According to a mean-field microkinetic model on r2SCAN+rVV10//rev-vdW-DF2 (worse than guessing on published processes), the thermal ALD cycle RuF₅ / purge / HCOOH / purge for Ru on Ru(0001) (doses: 10 Pa for 2 s then 100 Pa for 10 s, with 5 s purges) (remark: this model missed its lab check; no growth of Ru; that may be false, as this functional puts deposition too far uphill) has a net Ru GPC at 100 °C of 0.00 atoms/nm², a net Ru GPC at 300 °C of 0.00 atoms/nm² and a net Ru GPC at 400 °C of 0.00 atoms/nm².
According to r2SCAN+rVV10//rev-vdW-DF2, the reaction TaH2(Cp)* → TaH(Cp)* + H* on Si-terminated TaSi2(10-12) (remark: the same calculation in rev-vdW-DF2 missed its lab check; the surface itself rearranges) has an Ea from the adsorbed reactant of 0.17 eV.
According to DFT (r2SCAN), defect complex V_O + 2 H near the heterointerface of an amorphous Al₂O₃ film on amorphous InGa₃Zn₂O₈ (a-InGa₃Zn₂O₈ side of interface 1, d = 0.3 Å) (remark: one site in one model; not checked against measurements) has a binding energy of 2 H relative to free atoms (positive = bound), in charge state +1 before and after of 3.38 eV and a binding energy of 2 H relative to free atoms (positive = bound), in charge state 0 before and after of 3.94 eV.
According to r2SCAN-D4//ωB97X-D3(BJ), the reactant complex of the gas-phase abstraction Al(CH3CH(CH3)O)(CH3)2 + CH3 → Al(CH3CH(CH3)O)(CH2)(CH3) + CH4 (2S+1 = 2) (remark: not checked against measurements) has a relative enthalpy ΔH at 298 K (isolated reactants taken as zero) of -29.8 kJ mol⁻¹.
According to LAK on r2SCAN geometries, an In atom (bonded to 6 O; 3.98 Å from the defect) at an O vacancy holding two H (charge 0; as two H on metals; the missing O was bonded to 1 In, 1 Ga and 1 Zn; nearest metals Ga at 1.7 Å, Zn at 1.8 Å, In at 2.7 Å, Zn at 2.8 Å and In at 3.5 Å) in amorphous InGaZnO4 of low density (5.24 g/cm³) (remark: such values missed their lab check, which had only other elements; a learned potential made the glass) has an indium-115 quadrupolar coupling C_Q of -149 MHz.
According to DD-r2SCAN, a substitutional Cu impurity at the La site (CuLa) in A-La₂O₃ (most stable geometry for each charge state) (remark: not checked against measurements) has a relaxation volume ΔV_rel of the -2 charge state, Fermi energy at the valence band edge of 5.5 Å3, a relaxation volume in charge state -2 with the Fermi level at the conduction band minimum of 4.5 Å3, a dE_f/dε_∥ ((001) biaxial strain, tension positive, charge state -2, EF = E_VBM) of -68 meV/%, a strain derivative of the defect formation energy for uniaxial stress along [100] (tensile strain positive), charge state -2, EF at the VBM, minimum over defect orientations of -15 meV/% and a max. dE_f/dε over orientations (uniaxial stress ∥ [100], tensile ε > 0, q = -2, EF = E_VBM) of -9 meV/%.
At the TASK on r2SCAN geometries level, bulk GaAs (F-43m) in which 3.12% of the gallium sites are occupied by tin (impurity density 6.9×10²⁰ cm⁻³) (regularly spaced neutral dopants, constrained to the pristine r2SCAN cell, no SO coupling) (remark: not checked against measurements) shows a calculated band gap Eg of the undoped host of 1.550 eV.
At the HSE06 on r2SCAN geometries level, an O atom (bonded to 3 In; to 3 In and 1 Ga without the defect; 3.22 Å from the defect) at an O vacancy holding two H (charge +2; as one H on metal and a hydroxyl; the missing O was bonded to 3 In and 1 Zn; nearest metals In at 2.1 Å, In at 2.1 Å, In at 2.6 Å, Zn at 2.7 Å and In at 3.6 Å) in amorphous oxide with a metal composition of In:Ga:Zn = 5:1:3 (remark: such values missed their lab check; a learned potential made the glass; includes a lasting rearrangement of the glass) shows a ¹⁷O quadrupole coupling constant (C_Q) of 2.69 MHz.
According to r2SCAN+rVV10, the reaction O-H* + PH2(tBu) → O-PH(tBu)* + H2 (PH2(tBu) = (tert-butyl)phosphine) on a-HfO₂ (6.7 OH/nm²) (1.19 nm² supercell) (remark: not checked against measurements; one patch of a glass that a learned potential made; other bonds change too; the gaseous product is hardly bound there) has an energy of the adsorbed products relative to the separated reactants of 0.64 eV.
At the DFT (r2SCAN) level, indium antimonide (InSb) (No. 216) (under uniaxial tension along [110], all other stress components relaxed) shows a minimum phonon frequency over q-points commensurate with a small supercell at a tensile strain of 20% (excluding acoustic modes at Γ, imaginary given as negative) of 0.92 THz.
According to ωB97M-V//ωB97X-D3(BJ), the gas-phase dissociative ionization e⁻ + AlH(NEt2) → AlH + NEt2⁺ (rearranged) + 2 e⁻ (remark: not checked against measurements) has a minimum energy thermochemically required for the reaction at 0 K of 7.34 eV.
According to rev-vdW-DF2, Ta(NH₂)Br₃* → TaBr₃* + NH₂* on TaN(10-11) (ε phase, N-term.) (remark: this method missed its lab check; an earlier saddle may be higher; further bonds break past the saddle) has an Ea from the adsorbed reactant of 0.67 eV.
According to DFT (r2SCAN), an In atom (with a share of the trapped electrons; neighbours O at 2.17, 2.25, 2.26, 2.28 and 2.42 Å; nearest metal In at 3.11 Å; 3.41 Å from the defect) at interstitial H (charge -1; as a hydroxyl; nearest metals In at 2.5 Å, In at 2.5 Å, In at 2.8 Å, In at 3.0 Å and In at 3.1 Å) in amorphous InGaO_x (In/Ga = 3/1) (remark: a learned potential made the glass; it may ionize in a larger cell; metals trap two of the electrons, and in HSE06 such forms are almost never as stable as charge +1; includes a lasting rearrangement of the glass) has a change in atomic-sphere s occupancy Δns (same atom, with the defect minus without) of 0.08.
According to hybrid DFT (HSE06), an H-occupied O vacancy in amorphous In-Zn oxide with In:Zn = 2:1 (average, 5 sites, each with 3 In + 1 Zn around it) (remark: a learned potential made the glass; not checked against measurements) has a ΔE per H for filling the vacancy from H₂(g), q = 0 (empty) → +1 (filled), EF = E_CBM (negative = favorable) of -1.10 eV.
According to ωB97M-V//r2SCAN+rVV10, the reaction AlH* + F* + H2(g) → AlH2* + HF(g) at a top Al atom (originally bonded to 2 O and 2 F) on a-Al₂O₃ with 7.2 F/nm² (1.11 nm² surface cell) (remark: not checked against measurements; a state may be metastable; one patch of a glass that a learned potential made; the surface is metastable, as it has a lower form) has a reaction energy ΔE for taking up the ligand of 2.13 eV.
At the r2SCAN+rVV10 level, the reaction O-SiH2I* + H → O-SiH2* + HI (ligand's removal by a hydrogen atom; following O-H* + SiH2I2 → O-SiH2I* + HI; the grafted Si is bonded to one O of the surface) on α-cristobalite SiO₂(101) at a hydroxyl coverage of 4.9 nm⁻² (one OH per silanol Si) (1.63 nm² supercell) shows a change in outward dipole moment per cell from the pre-reaction to the post-reaction surface (any gaseous product removed) of 0.01 e Å.